First-principles data

crystal	symmetry	functional	result
LiTi2N3	Cmcm	DFT-r2SCAN	fraction of the positive contribution to thermal expansion canceled by modes with negative Grüneisen parameters at 300 K (r2SCAN) 1 %; mean linear thermal expansion coefficient at 300 K within the full quasi-harmonic approximation (r2SCAN) 9.4 ppm/K
FeCoB2	No. 119	DFT-r2SCAN	fraction of the positive contribution to thermal expansion canceled by modes with negative Grüneisen parameters at 300 K (r2SCAN) 0.00 %; mean linear thermal expansion coefficient at 300 K within the full quasi-harmonic approximation (r2SCAN) 7.7 ppm/K
Rb3KLi2Fe2F12	R3m	DFT-r2SCAN	fraction of the positive contribution to thermal expansion canceled by modes with negative Grüneisen parameters at 300 K (r2SCAN) 0.00 %